Q: What does ωB97M-V//ωB97X-D3(BJ) give for gaseous Co(SiCl3)(CO)⁻ (anion of: carbonyl(trichlorosilyl)cobalt)?
A: The ground-state spin multiplicity is 2.

Task: estimate the B2GP-PLYP-D3(BJ)//ωB97X-D3(BJ) result for the gas-phase dissociative electron attachment e⁻ + GaCl2(NMe3) → GaCl(NMe3)⁻ + Cl (remark: not checked against measurements).
Answer: thermochemical threshold energy at 0 K 2.79 eV

Task: estimate the scalar-relativistic LDA result for an isolated pair of neutral B and V atoms (lowest electronic state found, classical scattering by the repulsive part of the potential, by centre-of-mass energy) (remark: not checked against measurements).
Answer: momentum-transfer cross section (at 100 eV) 1.77 Å², momentum-transfer cross section (at 300 eV) 0.997 Å², momentum-transfer cross section (at 1000 eV) 0.420 Å² and momentum-transfer cross section (at 3000 eV) 0.165 Å²

Q: What does PBEsol give for wurtzite AlN with hafnium substituted on 6.25% of cation sites and a compensating cation-vacancy concentration of 2.08% of cation sites ((0001) epitaxial film, -1% biaxial strain, alloy modeled by one Al44Hf3N48 SQS) (remark: not checked against measurements)?
A: The longitudinal sound speed along c at open circuit is 9.50 km/s.

Q: What does optB88-vdW//rev-vdW-DF2 give for CH2NH2(ads) → CHNH2(ads) + H(ads) on Si-terminated Mo3Si(110) (remark: not checked against measurements)?
A: The reaction energy (each species adsorbed separately) is 0.55 eV.

Task: estimate the B2GP-PLYP-D3(BJ)//ωB97X-D3(BJ) result for the gas-phase dissociative electron attachment e⁻ + MoO2(OEt) → MoO2⁻ + OEt (remark: not checked against measurements; a structure keeps a stray imaginary mode).
Answer: thermochemical threshold energy at 0 K 2.71 eV

Task: estimate the HSE06-D3(BJ)//r2SCAN+rVV10 result for the etch step *Si + *NH2 + HF(g) → *Si-F + NH3(g) (HF turning NH2 into NH3; once the site has reacted with 2 HF) on bare (0001) surface of β-Si3N4 (1.50 nm² surface cell) (remark: not checked against measurements; other bonds change too; the surface is metastable, as it has a lower form).
Answer: reaction energy (from the separated reactants to the separated products) -0.23 eV

Q: What does r2SCAN+rVV10 give for wurtzite AlN co-doped with Be (8.33% of cation sites) and Hf (8.33% of cation sites) (cell and ions relaxed to zero stress, single Al40Be4Hf4N48 SQS cell) (remark: this method missed its lab check)?
A: The electromechanical coupling kt² is 8.0 %.

Task: estimate the scalar-relativistic Hartree-Fock result for an isolated pair of neutral Al and Sc atoms (lowest electronic state found, relative to the separate atoms) (remark: not checked against measurements).
Answer: interaction energy (0.45 Å apart) 864.7 eV, interaction energy (0.5 Å apart) 639.2 eV, interaction energy (0.6 Å apart) 377.9 eV, interaction energy (0.7 Å apart) 244.9 eV, interaction energy (0.8 Å apart) 168.7 eV and interaction energy (0.9 Å apart) 116.5 eV

Q: What does PBEsol ΔSCF on r2SCAN+rVV10 geometries give for a Zn atom (bonded to 2 C) of gaseous dimethylzinc (ZnMe2) (isolated molecule) (remark: its lab check passed, but lacked some of these elements; its calibration, in a metal, may not carry over)?
A: The core-level Zn 2p3/2 binding energy (from the vacuum level, calibrated to one measured line) is 1028.66 eV.

Q: What does r2SCAN on HSE06 geometries give for the P_Si-N_O complex in alpha-quartz silica [P3_221, No. 154] (defect charge +1, electron spin 1/2, point symmetry ~C1)?
A: The net spin on all the N atoms is 0.82 electrons, the net spin on all the O atoms is 0.18 electrons, the net spin on all the P atoms is 0.00 electrons and the net spin on all the Si atoms is 0.00 electrons.

Q: What does r2SCAN+rVV10 give for wurtzite AlN co-doped with Mg (8.33% of cation sites) and Hf (8.33% of cation sites) ((0001) epitaxial film, 0% biaxial strain, alloy modeled by one Al40Mg4Hf4N48 SQS) (remark: not checked against measurements)?
A: The longitudinal sound speed along c at open circuit is 9.17 km/s.

Task: estimate the r²SCAN result for an O atom (bonded to 3 In and 1 Zn; 3.43 Å from the defect) at interstitial H (charge -1; as a hydroxyl; nearest metals Zn at 2.5 Å, Ga at 2.7 Å, Ga at 2.8 Å, Zn at 2.8 Å and In at 2.9 Å) in non-crystalline InGaZnO4 formed by cooling at 3 kelvin per picosecond (remark: such values missed their lab check; a learned potential made the glass; metals trap two of the electrons, and in HSE06 such forms are almost never as stable as charge +1).
Answer: quadrupole coupling C_Q of ¹⁷O 1.31 MHz and field-gradient asymmetry η 0.41

Q: What does scalar-relativistic MP2 give for the K–Ti pair (neutral atoms, isolated) (ΔE = E_pair − ΣE_atom, lowest electronic state identified) (remark: not checked against measurements)?
A: The interaction energy (1.3 Å apart) is 26.97 eV, the interaction energy (1.4 Å apart) is 18.70 eV, the interaction energy (1.5 Å apart) is 13.04 eV, the interaction energy (1.6 Å apart) is 9.083 eV and the interaction energy (1.8 Å apart) is 4.555 eV.

Q: What does harmonic transition-state theory on rev-vdW-DF2 give for the reaction acac* → CH3CCHC(CH3)O* + O* on Al-terminated θ-CuAl2(001) (acac: acetylacetonate) (remark: this method missed its lab check on barriers; the surface itself rearranges)?
A: The log10 of the forward rate constant in s⁻¹ (200 °C) is 11.9, the log10 of the forward rate constant in s⁻¹ (300 °C) is 12.2 and the log10 of the forward rate constant in s⁻¹ (400 °C) is 12.4.

Q: What does HISS give for an O vacancy near the interface of monoclinic ZrO2 with its (001) face on amorphous SiO2 (site in the amorphous SiO2 film, 0.6 Å off interface 1, bonds to 1 silicon and 1 zirconium) (remark: one site in one model; the same calculation in HSE06 missed its lab check)?
A: The transition level above valence band of monoclinic ZrO2 (+2/0) is 4.88 eV and the transition level above valence band of monoclinic ZrO2 (0/-1) is 5.56 eV.